Calculated properties

1. a-InGaZnO4 cooled at a rate of 3 × 10¹² K/s, H atom (neighbours Ga at 1.63 Å (which has 3 O), Zn at 1.97 Å (3 O); nearest O at 2.72 and 2.87 Å) at an O vacancy holding one H (charge +1; as H on metal; the missing O was bonded to 1 Ga and 3 Zn; nearest metals Ga at 1.8 Å, Zn at 1.9 Å, Zn at 2.9 Å, Zn at 3.1 Å and Ga at 3.3 Å): HSE06 on r2SCAN geometries (remark: such values missed their lab check, which had only other elements; a learned potential made the glass; includes a lasting rearrangement of the glass) ²H quadrupole coupling C_Q (eQV_zz/h) 0.065 MHz, EFG asymmetry parameter η 0.20